{"compound": "BiSbSeTe2", "space_group": "Cm", "system": "+1.5% biaxial strain in the (001) plane", "method": "PBE+D3(BJ)", "first-shell Se bond distance (max.) [Å]": 3.115, "perpendicular strain ε⊥ along the (001) normal [%]": -1.192}
{"compound": "monoclinic ordered GeS₀.₂₅Se₀.₇₅", "space_group": "Pm", "system": "-1% uniaxial strain along [001]", "method": "rev-vdW-DF2", "first-shell Se bond distance (max.) [Å]": 2.603, "mean transverse normal strain [%]": 0.170}